With r2SCAN, we obtain for a Si dangling bond with three Si back-bonds near the SiO2/Si0.75Ge0.25(001) interface, the Si0.75Ge0.25 strained to Si (0.8 Å into the Si0.75Ge0.25 from interface 2, total charge +1, reaction: Si-H → H in one of that atom's back bonds) (remark: one path at one site in one model; the same calculation in HSE06 missed its lab check) an ETS (ref. neutral passivated site + h⁺ at the Si0.75Ge0.25 VBM) of 2.05 eV.